The etch step (*O)SiF3 + H2O(g) → *OH + SiF3(OH)(g) (H2O breaking the last Si-O back bond; once the site has reacted with 1 HF) on amorphous SiO2 with 4.1 OH per nm² (at a site where one Si atom starts bonded to F at 1.56, F at 1.57, F at 1.57, O at 1.59 Å, 1.45 nm² cell) was studied in transition-state theory on RPBE//r2SCAN+rVV10 (remark: r2SCAN+rVV10 missed its lab check on barriers; a higher saddle may lie on the way; one patch of a glass that a learned potential made; one site of one small amorphous model; the surface is metastable, as it has a lower form), where its log10 of the rate of crossing the barrier in s⁻¹ (from the gas at 1 Torr, per free site, 250 °C) equals -6.6, its log10 of the rate of crossing the barrier in s⁻¹ (from the gas at 1 Torr, per free site, 600 °C) equals -3.1, its log10 of the rate constant of crossing the barrier in s⁻¹ (from the adsorbed state, 25 °C) equals -8.1, its log10 of the rate constant of crossing the barrier in s⁻¹ (from the adsorbed state, 250 °C) equals 0.6 and its log10 of the rate constant of crossing the barrier in s⁻¹ (from the adsorbed state, 600 °C) equals 5.2.
The reaction AsH3(g) → AsH2* + H* (dissociative adsorption; AsH2 goes to the Si atom and H to the Ge atom) at the two atoms of one dimer (bare Si and bare Ge) on clean, fully strained Si₀.₇₅Ge₀.₂₅(001)-2×1, lattice-matched in plane to Si (strain −1.0%) (2.36 nm² cell) was studied in transition-state theory on HSE06-D3(BJ)//r2SCAN+rVV10 (remark: r2SCAN+rVV10 missed its lab check on barriers; one random arrangement of the alloy), where its log10 of the rate of crossing the barrier in s⁻¹ (from the gas at 1 Torr, per free site, 600 °C) equals 4.2, its log10 of the rate of crossing the barrier in s⁻¹ (from the gas at 1 Torr, per free site, 800 °C) equals 3.9, its log10 of the rate of crossing the barrier in s⁻¹ (from the gas at 1 Torr, per free site, 1000 °C) equals 3.8, its log10 of the rate constant of crossing the barrier in s⁻¹ (from the adsorbed state, 400 °C) equals 6.9, its log10 of the rate constant of crossing the barrier in s⁻¹ (from the adsorbed state, 600 °C) equals 8.2 and its log10 of the rate constant of crossing the barrier in s⁻¹ (from the adsorbed state, 800 °C) equals 9.0.
The etch step (*Si)3SiCl + HCl(g) → (*Si)2SiCl2 + *SiH (HCl breaking the Si-Si back bond) on Si(111):H with one H per top Si (1.15 nm² cell) was studied in transition-state theory on rev-vdW-DF2//r2SCAN+rVV10 (remark: r2SCAN+rVV10 missed its lab check on barriers; a higher saddle may lie on the way; a lower path may exist; other bonds change too), where its log10 of the rate of crossing the barrier in s⁻¹ (from the gas at 1 Torr, per free site, 25 °C) equals -25.9, its log10 of the rate of crossing the barrier in s⁻¹ (from the gas at 1 Torr, per free site, 250 °C) equals -13.5, its log10 of the rate of crossing the barrier in s⁻¹ (from the gas at 1 Torr, per free site, 600 °C) equals -6.8, its log10 of the rate constant of crossing the barrier in s⁻¹ (from the adsorbed state, 25 °C) equals -19.4 and its log10 of the rate constant of crossing the barrier in s⁻¹ (from the adsorbed state, 250 °C) equals -6.0.
The reaction SiH2Cl2(g) → SiHCl2* + H* (dissociative adsorption; SiHCl2 goes to the Si atom and H to the Ge atom) at the two atoms of one dimer (bare Si and bare Ge) on clean, fully strained Si₀.₅Ge₀.₅(001)-2×1, lattice-matched in plane to Si (strain −2.0%) (2.36 nm² cell) was studied in transition-state theory on RPBE//r2SCAN+rVV10 (remark: r2SCAN+rVV10 missed its lab check on barriers; one random arrangement of the alloy), where its log10 of the rate of crossing the barrier in s⁻¹ (from the gas at 1 Torr, per free site, 400 °C) equals -3.8, its log10 of the rate of crossing the barrier in s⁻¹ (from the gas at 1 Torr, per free site, 600 °C) equals -2.6, its log10 of the rate of crossing the barrier in s⁻¹ (from the gas at 1 Torr, per free site, 800 °C) equals -1.8 and its log10 of the rate of crossing the barrier in s⁻¹ (from the gas at 1 Torr, per free site, 1000 °C) equals -1.2.